{"compound": "C28H14Cl2N4", "space_group": "P-1", "system": "+2.25% biaxial strain in the (001) plane, other dimensions held", "method": "r2SCAN+D3(BJ)", "remark": "without LO-TO splitting", "highest phonon wavenumber at q = 0 (without LO–TO splitting) [1/cm]": 3201}
{"compound": "Ga3Y6O2", "space_group": "I4/mmm", "method": "SevenNet-l3i5 (machine-learned potential)", "remark": "without LO-TO splitting", "highest phonon wavenumber at q = 0 (without LO–TO splitting) [1/cm]": 320}